{"formula": "La-Pt-Pd-Sn compound La₂Pt₃PdSn₂", "sg": "#156", "xc": "rMS-RPBEl", "remark": "doubtful: it includes the strain energy of another functional's geometry", "E_form [eV/atom]": -0.96}